Calculations on TiNbAl6 (Cmmm) with LDA yield a density of states within about 0.4 eV of the Fermi level of 0.331 states/eV per atom. With revTPSS, we obtain for trigonal Ni-Pd-Cu-Sn compound Ni2Pd4Cu3Sn3 (P3m1, no. 156) a density of states within about 0.4 eV of the Fermi level of 0.486 states/eV per atom. With HSE06, we obtain for trigonal Nb-Mn-Zn compound Nb3Mn8Zn (P3m1, no. 156) (remark: doubtful: the average over energy may be far from the value at the Fermi level itself, and can even change the other way) a density of states within about 0.4 eV of the Fermi level of 0.635 states/eV per atom. Calculations on triclinic SrCaIrAuIn4 (P1, no. 1) with r2SCAN yield a density of states within about 0.4 eV of the Fermi level of 0.438 states/eV per atom. With HSE06, we obtain for MnRu4Pb3 (I4/mmm) a density of states within about 0.4 eV of the Fermi level of 0.346 states/eV per atom and a largest spin moment on one atom of 4.373 μB. Calculations on trigonal Ru-Al-Cu-Ni compound Ru6Al4CuNi (P3m1, no. 156) (at the lattice parameters of Ru6Co4CuNi) with PBEsol yield a density of states within about 0.4 eV of the Fermi level of 0.627 states/eV per atom. Calculations on Mn2Co3Pt4Ni3 (P2/m) (+1.5% biaxial strain in the (001) plane) with r2SCAN yield a density of states within about 0.4 eV of the Fermi level of 0.854 states/eV per atom, a spin polarisation near the Fermi level of -52.70 % and a largest spin moment on one atom of 3.719 μB. Calculations on orthorhombic Co-Ru-Ni-Cu compound Co2RuNiCu3 (Fmm2, no. 42) (I4mm atomic arrangement with 0% mixed pairs) with vdW-DF2 yield a density of states within about 0.4 eV of the Fermi level of 0.942 states/eV per atom, a spin polarisation near the Fermi level of -27.51 % and a largest spin moment on one atom of 1.466 μB. Calculations on monoclinic Ti2Ta2Se7Te (Pm, no. 6) (at the lattice parameters of Hf2Ta2Se7Te) with LDA yield a density of states within about 0.4 eV of the Fermi level of 0.519 states/eV per atom. With r2SCAN, we obtain for orthorhombic Ru-Cu-Al compound RuCu3Al8 (C222, no. 21) (+3.6% biaxial strain parallel to (010)) a density of states within about 0.4 eV of the Fermi level of 0.373 states/eV per atom and a mean in-plane stress, positive in tension of 4.658 GPa. Calculations on Pt3ZrTeSe7 (P3m1) (at 0.5 GPa) with rev-vdW-DF2 yield a density of states within about 0.4 eV of the Fermi level of 0.317 states/eV per atom. With r2SCAN, we obtain for orthorhombic Cr-Ru-Mg-Zn compound CrRu2MgZn (Pmmn, no. 59) (+2.25% biaxial strain parallel to (100)) a density of states within about 0.4 eV of the Fermi level of 0.698 states/eV per atom, an energy relative to the unstrained cell of 8.855 meV/atom and a mean in-plane stress, positive in tension of 4.353 GPa. Calculations on tetragonal Al-Mo compound AlMo (I41/amd, no. 141) with HSE06 yield a density of states within about 0.4 eV of the Fermi level of 0.229 states/eV per atom and an energy relative to the C2/m structure of -62.16 meV/atom. Calculations on tetragonal Ti-Pt-Cu compound Ti3Pt12Cu (P4/mmm, no. 123) with PBEsol yield a density of states within about 0.4 eV of the Fermi level of 0.578 states/eV per atom, a shear modulus (Hill average) of 111.1 GPa, a Young's modulus (Hill average) of 292.2 GPa, an elastic constant C11 of 376.6 GPa, an elastic constant C12 of 206.5 GPa and an elastic constant C13 of 207.5 GPa. With HSE06+D3(BJ), we obtain for monoclinic Pd3TaTeSe7 (Pm, no. 6) a density of states within about 0.4 eV of the Fermi level of 0.291 states/eV per atom. Calculations on orthorhombic Rh-Co-Al compound Rh5CoAl6 (Cmmm, no. 65) with HSE06 yield a density of states within about 0.4 eV of the Fermi level of 0.218 states/eV per atom. With vdW-DF-cx, we obtain for trigonal NbMo3Se6Te2 (P3m1, no. 156) (P = 6 GPa) a density of states within about 0.4 eV of the Fermi level of 0.292 states/eV per atom. Calculations on trigonal TaMoS2Te2 (P3m1, no. 156) with r²SCAN-L yield a density of states within about 0.4 eV of the Fermi level of 0.504 states/eV per atom. With HSE06, we obtain for FeCo9Pd2 (P3m1) a density of states within about 0.4 eV of the Fermi level of 0.325 states/eV per atom, a spin polarisation near the Fermi level of -31.65 % and a largest spin moment on one atom of 3.242 μB. With rSCAN, we obtain for hexagonal Zr6GeSb2 (P-62m, no. 189) (P-62m atomic arrangement with 50% mixed pairs) a density of states within about 0.4 eV of the Fermi level of 0.555 states/eV per atom. Calculations on trigonal cobalt nickel germanide Co3Ni5Ge4 (P3m1, no. 156) with r2SCAN (remark: doubtful: a missing or small moment may come from starting with too little spin, or none) yield a density of states within about 0.4 eV of the Fermi level of 0.729 states/eV per atom. Calculations on hexagonal cobalt zirconium silicide Co6ZrSi4 (P-6m2, no. 187) with r2SCAN yield a density of states within about 0.4 eV of the Fermi level of 0.594 states/eV per atom. When CrPt (CuAu (L1_0) type, P4/mmm) is measured, the ordered moment is 2.24 μB (for Cr, 298 K, neutron diffraction). Calculations on tetragonal Cr-Pt compound CrPt (P4/mmm, no. 123) with PBEsol+SOC yield a density of states within about 0.4 eV of the Fermi level of 0.929 states/eV per atom, a largest spin moment on one atom of 1.865 μB and a largest orbital moment on one atom, in size of 0.011 μB. With vdW-DF3-opt2, we obtain for monoclinic V-Nb compound V9Nb2 (C2/m, no. 12) a density of states within about 0.4 eV of the Fermi level of 1.606 states/eV per atom.